Computed values

compound  symmetry  case  functional  remark  defect formation enthalpy ΔHf [eV]
Ta₇NbC₈  C2/m  neutral C vacancy (V(C)) (site 3 of 4), 32-atom supercell, referenced to the pure elements  PET-OMAD-S (machine-learned potential)  -  0.45
Mo₂SSe₃  P3m1  neutral S on the Se site (S(Se)) (site 1 of 3), 24-atom supercell, referenced to the pure elements  PET-OMat-S (machine-learned potential)  doubtful: it includes the strain energy of another functional's geometry  -0.39
WRe₂  P3̄m1  neutral interstitial H (Hᵢ), 24-atom host supercell, W-rich regime  SevenNet-l3i5 (machine-learned potential)  -  0.33
frankdicksonite (barium fluoride)  -  neutral interstitial Li (Liᵢ), 24-atom host supercell, F-rich regime  PBEsol  -  1.94
BaPtZnGa  R3m  neutral Ga vacancy, 32-atom cell, from the pure elements  PBEsol  doubtful  1.80
TaNbCN  R3m  neutral N self-interstitial (Nᵢ), 28-atom supercell, referenced to the pure elements  PET-OMat-S (machine-learned potential)  -  3.25
gallium arsenide (GaAs)  -  neutral Ga on the As site (Ga(As)), 32-atom host supercell, Ga-rich regime  PBEsol  doubtful  1.42
Ta₃CN₂  R32  neutral N vacancy (V(N)), 24-atom supercell, referenced to the pure elements  optB86b-vdW  doubtful: it includes the strain energy of another functional's geometry  4.15
SrMg2Bi2  P-3m1  neutral Mg interstitial, 30-atom cell, from the pure elements  PBE+D3  doubtful: it includes the strain energy of another functional's geometry  1.17
Ta2TiC3  P-3m1  neutral Ta vacancy, 24-atom cell, from the pure elements  PBE  -  5.20
ZnAl₆  R3̄m  neutral Al vacancy (V(Al)) (site 2 of 3), 28-atom host supercell, Al-rich regime  MACE-MPA-0 (machine-learned potential)  -  0.69
SnSi₃CGe₃  R3m  neutral Ge vacancy (V(Ge)) (site 1 of 3), 32-atom supercell, referenced to the pure elements  PET-OMat-S (machine-learned potential)  -  2.71
yttrium niobate (YNbO₄)  P2/c  neutral interstitial H (Hᵢ), 24-atom supercell, referenced to the pure elements  SevenNet-l3i5 (machine-learned potential)  -  1.21
InGaSe₂  P6₃mc  neutral Ga on the In site (Ga(In)), 32-atom supercell, referenced to the pure elements  MACE-MPA-0+D3(BJ) (machine-learned potential)  -  -0.25
TaNbCo₄  F4̄3m  neutral Ta on the Co site (Ta(Co)), 24-atom supercell, referenced to the pure elements  PBEsol  -  0.74
sinoite (disilicon dinitride oxide)  -  neutral interstitial Cu (Cuᵢ), 30-atom supercell, referenced to the pure elements  PBE+D3  doubtful: it includes the strain energy of another functional's geometry  4.20
Li₂Mo₆P₃Cl₃  Pm  neutral Mo vacancy (V(Mo)) (site 2 of 6), 28-atom supercell, referenced to the pure elements  PET-OMat-S+D3(BJ) (machine-learned potential)  -  1.13
W₃MoGeSi₇  Amm2  neutral Si vacancy (V(Si)) (next to 1 Mo, 5 Si and 4 W), 24-atom supercell, referenced to the pure elements  PBE  -  2.68
Ga4SeS3  P3m1  neutral Se vacancy, under -2.4% of biaxial strain in the (0001) plane, 32-atom cell, from the pure elements  PET-OMat-S+D3(BJ) (machine-learned potential)  -  2.05
Hf₂ZrTi₂N₅  C2/m  neutral Hf on the Ti site (Hf(Ti)), 30-atom supercell, referenced to the pure elements  PET-MAD-S 1.6 (machine-learned potential)  -  0.05
germanium nitride (Ge₃N₄)  P31c  neutral interstitial H (Hᵢ), 28-atom host supercell, N-rich regime  optB88-vdW  doubtful: it includes the strain energy of another functional's geometry  1.59
WMoS₂Se₂  P1  neutral S on the Se site (S(Se)) (site 4 of 4), 24-atom supercell, referenced to the pure elements  r²SCAN+D3(BJ)  -  -0.49
In4GaAs5  Cm  neutral O interstitial, 30-atom cell, from the pure elements  WC  doubtful: it includes the strain energy of another functional's geometry  -1.01
MoRu₇  Cmm2  neutral Ru vacancy (V(Ru)) (site 4 of 4), 32-atom host supercell, Mo-rich regime  PBE  doubtful: it includes the strain energy of another functional's geometry  2.88
ZrHfCN  P4/mmm  neutral N vacancy (V(N)), 32-atom supercell, referenced to the pure elements  SevenNet-l3i5 (machine-learned potential)  -  3.45
Hg4STe3  Pmm2  neutral H interstitial, 32-atom cell, from the pure elements  r²SCAN+D3(BJ)  doubtful: it includes the strain energy of another functional's geometry  0.71
ScGa₂AlO₆  Cm  neutral O vacancy (V(O)) (next to 1 Ga), 30-atom supercell, referenced to the pure elements  revPBE  doubtful: it includes the strain energy of another functional's geometry  4.46
Hf3CN2  P-3m1  neutral Hf vacancy (next to 6 N), 24-atom cell, from the pure elements  WC  doubtful: it includes the strain energy of another functional's geometry  3.23
α-Ga₄GeO₈  C2/m  neutral O self-interstitial (Oᵢ), 26-atom supercell, referenced to the pure elements  PBE  -  2.23
CaRuN₂  R3m  neutral N vacancy (V(N)) (4-fold site), 28-atom supercell, referenced to the pure elements  PET-MAD-S 1.6 (machine-learned potential)  -  0.39
In₃AlAs₄  Pmm2  neutral As vacancy (V(As)) (next to 1 Al and 3 In), 32-atom supercell, referenced to the pure elements  vdW-DF-cx  doubtful: it includes the strain energy of another functional's geometry  2.82
Pb₃Ti₂SnO₉  Cmm2  neutral Pb vacancy (V(Pb)) (site 1 of 2), 30-atom supercell, referenced to the pure elements  SevenNet-l3i5 (machine-learned potential)  -  3.76